Computed values

Formula	Symmetry	Case	Theory	Remark	Result
the gas-phase dissociation NHtBu⁺ (rearranged) → (CH3)2CNH + CH3⁺	-	parent molecule: tert-butylaminyl radical	ωB97M-V//ωB97X-D3(BJ)	not checked against measurements	D(0 K) 5.41 eV
NH2/OH/NH-terminated amorphous Si2N2O (1.7, 3.4 and 3.4 groups/nm², respectively)	-	reaction O-H* + Hf(NMe2)4 → O-Hf(NMe2)3* + HNMe2 (with further changes of bonds; Hf(NMe2)4 = tetrakis(dimethylamido)hafnium), cell footprint 1.18 nm²	optB88-vdW//r2SCAN+rVV10	r2SCAN+rVV10 missed its lab check on barriers; its edge-sharing tetrahedra may be unusually reactive; one patch of a glass that a learned potential made; the slab has a lower form	energy of the transition state with respect to the separated reactants -1.51 eV; maximum barrier from a local minimum on the reaction path 0.16 eV
the gas-phase dissociative electron attachment e⁻ + SiMe2I → SiMeI⁻ + CH3	-	-	ωB97M-V//ωB97X-D3(BJ)	not checked against measurements	thermochemical threshold Eth(0 K) 1.22 eV
gaseous NiH(tmeda)Cl	-	tmeda: tetramethylethylenediamine	ωB97X-D3(BJ)	a ground state's spin is unsure	dipole moment 7.26 D
the reaction SiH2Cl* → SiH2* + Cl* on Si-terminated hexagonal MoSi2(10-11)	-	-	rev-vdW-DF2	not checked against measurements; a pose with a barely broken bond is lower	surface reaction energy ΔE, each adsorbate in its own cell -0.54 eV
gaseous SiO(OH)2	-	name: dihydroxooxosilicon	ωB97M-V without VV10//ωB97X-D3(BJ)	-	dipole moment 2.00 D
ZnGaInO4	P2/m, monoclinic	(N_O + N_O) complex, Ga and Zn ordered in rows, charge +3, spin 1/2, on the O site with 2 Ga and 2 Zn at a mean 1.99 Å and the O site with 1 Ga and 3 In at a mean 2.15 Å, about Cs symmetry, nucleus: N with 1 N at 1.18 Å and 1 In at 2.35 Å, part of the defect and with the most spin	DD-PBE0 on HSE06 geometries	-	isotropic hyperfine parameter A_iso of ¹⁴N 10.4 MHz; axial part b of the ¹⁴N hyperfine interaction (A∥ = a_iso + 2b) 27.5 MHz; ¹⁴N quadrupole coupling constant e²qQ/h 5.01 MHz; integrated spin magnetization in the atom's Voronoi volume 0.505 electrons
Mg+W co-substituted ZrO2 with the tetragonal P42/nmc structure (cation-site fractions: 3.12% Mg, 3.12% W)	-	fully relaxed, single Zr30MgWO64 SQS	r2SCAN+rVV10	-	effective coordination number of oxygen 3.2; mean bond length around O 2.127 Å
elementary step AlH2Cl* + * → AlH2* + Cl* on Al3Ta(110) with Al termination	-	-	RPBE//rev-vdW-DF2	-	activation energy from the adsorbed reactant 0.60 eV; ETS − E(gas-phase reactant) -1.04 eV
ZrO2 (polar orthorhombic, Pca2_1) co-doped with Al on 3.12% and Ga on 3.12% of cation sites, with charge-compensating vacancies on 1.56% of the O sublattice	-	fully relaxed, single Zr30AlGaO63 SQS	DFT-PBEsol	-	mean strain-clamped static permittivity, electronic plus ionic 30.0; ε11^S (static, a = long axis) 22.8; εb at fixed strain (static) 29.6; low-frequency dielectric constant along [001], the polar axis, at constant strain 37.5
H-transfer step from adsorbed CH3N(CH2)NH2 to the Ni(111) surface, CH3N(CH2)NH2* → CH3N(CH)NH2* + H*	-	-	harmonic transition-state theory on rev-vdW-DF2	this method missed its lab check on barriers	log10(kf/s⁻¹) at 200 °C 8.2; log10(kf/s⁻¹) at 300 °C 9.0; log10(kf/s⁻¹) at 400 °C 9.7; log10 of the backward rate constant in site⁻¹ s⁻¹ at 300 °C and unit coverages 6.2
Ga_i in a-SiBCN:H (8% H)	-	charge state +1, averaged over cells	DFT-r2SCAN	the glass is a bond-switching model	Bader charge of Ga at the migration saddle point 0.79 e; total spin magnetic moment at the top of the migration barrier 0 μB; NN distance of Ga (migration transition state, TS) 2.27 Å; strain energy of the glass at the transition state of migration 1.79 eV
monolayer Ga2S3 in the α-In2Se3 structure	-	under -4% biaxial strain, homogeneous polarization switching with fixed lattice constants	r2SCAN+rVV10	not checked against measurements	switching barrier 111.34 meV per 5-atom cell
clean (100)-oriented TiN surface	-	Hf atom (in C6H18HfN3; bonded to 3 N, and to N of the surface) of the adsorbed product of the step Hf(NMe2)4 → Hf(NMe2)3* + NMe2*, adsorption density 0.86 nm⁻²	r2SCAN ΔSCF on r2SCAN+rVV10 geometries	its lab check passed, but had no case like this; the program warned about the relaxation's electronic state; its calibration, in a metal, may not carry over; the product may have lower forms; less sure for a transition metal in a compound	Hf 4f7/2 core-electron binding energy (CEBE) from EF on a scale anchored to one measured line 15.53 eV
4H-SiC	P63mc, hexagonal	(Ge_Si + H_i) complex, 4H polytype, charge +1, Cs symmetry, local vibrational mode: the highest of 2, mainly a stretch of C-H	RPBE at r2SCAN's lattice	-	harmonic frequency 2677 1/cm
a-In–Ga–Zn–O with cation ratio In:Ga:Zn = 1:3:6	-	mean spectrum of 32 random O atoms, non-defective, convolved with a 1 eV broadening function, energies calibrated using the peak observed for ZnO	r2SCAN with a full core hole	not checked against measurements; a learned potential made the glass	absorption cross-section at the only O K-edge peak 1.00 Mb
gas-phase reaction Zn(NCO)2 → Zn(NCO) + NCO	-	-	a collision-limit estimate on PBE0-D3(BJ)	not checked against measurements	log10 of the upper limit to the high-pressure-limit rate constant (s⁻¹) at 200 °C -27.8; log10 of the upper limit to the high-pressure-limit rate constant (s⁻¹) at 300 °C -19.7; log10 of the upper limit to the high-pressure-limit rate constant (s⁻¹) at 400 °C -14.0
the gas-phase ion-pair formation e⁻ + AlHF2 → AlF2⁺ + H⁻ + e⁻	-	-	PBE0-D3(BJ)//ωB97X-D3(BJ)	not checked against measurements	thermochemical threshold Eth(0 K) 11.65 eV
isolated neutral Rb–Y atom pair	-	head-on impact, CM-frame energies, lowest electronic state obtained	scalar-relativistic MP2	not checked against measurements	closest-approach distance at 1000 eV 0.636 Å
an O vacancy near the interface of amorphous HfO2 on amorphous InGaZn4O7	-	5.4 Å into the amorphous HfO2 from interface 1, total charge +2, reaction: H in the O vacancy + H on a nearby anion → the vacancy + H2	r2SCAN + harmonic transition-state theory	one path at one site in one model; only H's modes are counted, with one too many at the saddle; no tunnelling; not checked against measurements	forward kinetic isotope effect, kH/kD, at 125 °C 2.1; forward kinetic isotope effect, kH/kD, at 400 °C 1.5; reverse H/D kinetic isotope effect at 125 °C 1.7; reverse H/D kinetic isotope effect at 400 °C 1.4
SiClI2(ads) → SiI2(ads) + Cl(ads) on Ni-terminated δ-Ni2Si(100) (axes b < a < c)	-	-	r2SCAN+rVV10//rev-vdW-DF2	the same calculation in rev-vdW-DF2 missed its lab check; a bond is so stretched that an adsorbate may be little more than its pieces; the barrier may be far too high, as the path may not begin at the reactant's lowest pose	activation energy from the adsorbed reactant 0.63 eV
nitrided SiO2 film on the polar 4H-SiC surfaces	-	O vacancy (charge 0; 0.9 Å into the amorphous SiO2 from the interface at the Si face (0001) of 4H-SiC; nearest its centre are Si at 1.4 Å, Si at 1.5 Å and O at 2.4 Å) in a stack	PBEsol on HSE06 geometries	atoms' shifts narrowly missed their lab check; one small model of the interface	defect-induced C 1s core-level binding energy shift (initial-state approximation, single atom at 2.8 Å from the defect centre, higher-valued of 2 groups there) 0.22 eV; initial-state C 1s BE with the defect minus that without it, for one atom 2.9 Å from the defect center -0.01 eV; initial-state N 1s BE with the defect minus that without it, for one atom 3.1 Å from the defect center 0.12 eV; initial-state O 1s BE with the defect minus that without it, for one atom 3.3 Å from the defect center 0.05 eV; initial-state Si 2p BE with the defect minus that without it, for one atom 3.3 Å from the defect center -0.06 eV; initial-state Si 2p BE with the defect minus that without it, for one atom 3.4 Å from the defect center -0.05 eV
H_i in a-In-Ga-Zn-O (In:Ga:Zn = 4:2:3)	-	-	HSE06 (relaxed in HSE06)	a learned potential made the glass; probably too shallow; leaves out levels buried in the valence band	site-to-site spread (SD) of the occupied H Kohn-Sham eigenvalue, charge state -1 0.22 eV
zb-Al0.67Sc0.33N with 12.5% of the cations replaced by Zn and 4.17% of the N sites left vacant for charge compensation	-	fully relaxed, single Al26Sc16Zn6N46 SQS	HSE06 on r2SCAN+rVV10 geometries	this method missed its lab check	computed E_gap (counting any defect levels) 1.41 eV
monoclinic Ga2O3	-	point defect N_O, three-coordinate oxygen site adjoining two Ga-centered tetrahedra, defect charge +1, nitrogen displaced from the site on relaxation	DFT-PBEsol	-	minimum principal value of the onsite force-constant tensor Φii of the nitrogen atom 18.4 eV/Å²; on-site force constant of N along the intermediate principal axis 20.3 eV/Å²; on-site force constant of N along the stiffest direction 20.5 eV/Å²
electron-attachment-induced fragmentation of vapor-phase LaOCl into LaCl⁻ and neutral O	-	-	ωB97M-V//ωB97X-D3(BJ)	not checked against measurements	thermochemical threshold Eth(0 K) 6.72 eV
α-quartz SiO2(0001) with a geminal silanol density of 9.7 × 10^14 OH/cm²	-	etch step (*O)2SiF2 + HF(g) → (*O)SiF3 + *OH (HF breaking the Si-O back bond), simulation cell with a 1.44 nm² cross-section parallel to the surface	transition-state theory on rev-vdW-DF2//r2SCAN+rVV10	r2SCAN+rVV10 missed its lab check on barriers; a higher saddle may lie on the way	common logarithm of the reaction frequency per free site in s⁻¹ at 25 °C, gas supplied at 1 Torr -11.7; common logarithm of the reaction frequency per free site in s⁻¹ at 250 °C, gas supplied at 1 Torr -5.7; common logarithm of the reaction frequency per free site in s⁻¹ at 600 °C, gas supplied at 1 Torr -2.5; log10 k_ads→TS (s⁻¹) at 25 °C, adsorbed state as reactant -11.4; log10 k_ads→TS (s⁻¹) at 250 °C, adsorbed state as reactant -1.3; log10 k_ads→TS (s⁻¹) at 600 °C, adsorbed state as reactant 4.0
Ga-Zn-O in the amorphous phase (Ga:Zn at. ratio 5:1)	-	Ga atom (bonded to 5 O; 3.94 Å from the defect) at an O vacancy holding one H (charge -1; as H on metal; the missing O was bonded to 2 Ga and 2 Zn; nearest metals Ga at 1.4 Å, Ga at 1.7 Å, Ga at 2.1 Å, Ga at 3.0 Å and Ga at 3.6 Å)	DFT-r2SCAN	such values missed their lab check; a learned potential made the glass; metals trap two of the electrons, and in HSE06 such forms are almost never as stable as charge +1; the sign means little, as η is near 1	⁷¹Ga quadrupole coupling constant (C_Q) 13.8 MHz; electric-field-gradient (EFG) asymmetry η 0.92
reaction Ru(acac)2(CO)2* → Ru(acac)(CO)2* + acac* on Ru(0001) precovered with 7.5 H per nm²	-	1.59 nm² cell, acac: acetylacetonate	harmonic transition-state theory on optB88-vdW//rev-vdW-DF2	the same calculation in rev-vdW-DF2 missed its lab check on clean surfaces' barriers; the saddle is mainly another motion than the bond's breaking; may be too fast, as any rise to the separated fragments isn't counted	log10(kf/s⁻¹) at 200 °C 5.8; log10(kf/s⁻¹) at 300 °C 7.2; log10(kf/s⁻¹) at 400 °C 8.1
rutile SnO2	P42/mnm, tetragonal	point defect In_Sn, lowest formation energy configuration for each q	DFT-r2SCAN	not checked against measurements	algebraically smallest eigenvalue of Pij, the elastic dipole tensor, in the -1 charge state with EF at the valence-band edge (positive if the crystal expands) 3.9 eV; middle of the three eigenvalues of the elastic dipole P, charge state q = -1, Fermi level pinned at the VBM, P > 0 for expansion 6.7 eV; maximum eigenvalue of the elastic dipole tensor Pij for q = -1 and EF = E_VBM (positive = expansive) 7.9 eV
monoclinic HfO2(-111) hydroxylated to 2.3 bridged and 2.3 terminal OH groups/nm²	-	O atom (bonded to Mo) of intact adsorbed MoOCl4, adsorption density 0.76 nm⁻²	PBEsol ΔSCF on r2SCAN+rVV10 geometries	not checked against measurements; partly dissociated, with a bond stretched by over 18%; a bond of the surface opens; less sure, as electrons probably drifted into a level that the hole pulls down	chemical shift ΔEb of the oxygen 1s binding energy relative to oxygen bonded to molybdenum in MoOCl4 vapour -2.43 eV
hydrogenated amorphous silicon carbonitride (a-SiCN:H, 39 at.% H, Si36N22C28H54 cell)	-	one CO2 molecule, closest guest–host pair C···H at 2.12 Å, in one cell's bottleneck centred 1.96 Å from the nearest atom of the glass without the guest	PBE0-D3(BJ) on r2SCAN+rVV10 geometries	not checked against measurements; the glass is a bond-switching model; for the intact gas, which may also react with the glass	energy barrier for permeation from the gas phase to the highest saddle point on the most favourable path through the glass 0.27 eV; Ea for diffusion (highest transition state on the easiest route through the glass vs. the most stable site) 0.59 eV